DFT results

HISS gives Hg₇SeTe₆ (Cm, #8) a calculated highest occupied to lowest unoccupied eigenvalue gap of 0.028 eV. TASK predicts that Fe substituting for Mo (next to 5 S and 1 Te) in W2Mo2S7Te (Pm) (1 in 4) has a calculated highest occupied to lowest unoccupied eigenvalue gap of 0.000 eV. r2SCAN+D3(BJ)-ATM gives the Sn_{Zr} defect in ZrS (I4₁md, #109) (sublattice concentration 1/18) a calculated highest occupied to lowest unoccupied eigenvalue gap of 0.000 eV. r2SCAN+rVV10 gives the V_{Cl} (q = 0) defect (site 3 of 8) in W₆PCl₁₇ (Imm2, #44) (24-atom host supercell) (remark: doubtful: the cells may be in different spin or electronic states, so their differences needn't come from the stated change) a calculated highest occupied to lowest unoccupied eigenvalue gap of 0.080 eV. HSE12s predicts that the V_{Al} (q = 0) defect (site 2 of 2) in Ga₆Al₂AsSb₇ (P3m1, #156) (48-atom host supercell) (remark: doubtful: the moment doesn't fit the electron count, so bands are partly filled on this k-mesh) has a calculated highest occupied to lowest unoccupied eigenvalue gap of 0.000 eV, a cell spin magnetic moment of 1.431 μ_B and a maximum local spin moment of 0.134 μ_B. GGA-PBEsol gives the V_{As} (q = 0) defect (site 3 of 3) in Al₄PAs₃ (Pmn2₁, #31) (32-atom host supercell) a calculated highest occupied to lowest unoccupied eigenvalue gap of 0.000 eV. r2SCAN+D3(BJ)-ATM predicts that a neutral Ge vacancy (site 7 of 7) in Sn7Ge7Si2 (P3m1) (48-atom cell) has a calculated highest occupied to lowest unoccupied eigenvalue gap of 0.000 eV. GGA-PBEsol gives the Co_{Ag} defect in chalcopyrite AgInTe₂ (sublattice concentration 1/8) a calculated highest occupied to lowest unoccupied eigenvalue gap of 0.000 eV. HSE predicts that the Au_{Pd} defect in SrPdF₅ (C2/c, #15) (16.7% Au substitution) (remark: doubtful: the run may have ended in a false, metastable or unconverged electronic or spin state) has a calculated highest occupied to lowest unoccupied eigenvalue gap of 0.000 eV. rVV10 predicts that the Cl_{S} defect (site 1 of 4) in Pt₅S₈Se₂ (P3̄m1, #164) (sublattice concentration 1/24) has a calculated highest occupied to lowest unoccupied eigenvalue gap of 0.000 eV. HSE gives the O_{N} defect in alpha-Zr₂N₂S (sublattice concentration 1/12) a calculated highest occupied to lowest unoccupied eigenvalue gap of 0.000 eV. vdW-DF2 predicts that the Fe_{Ge} defect in chalcopyrite ZnGeAs₂ (sublattice concentration 1/8) has a calculated highest occupied to lowest unoccupied eigenvalue gap of 0.000 eV.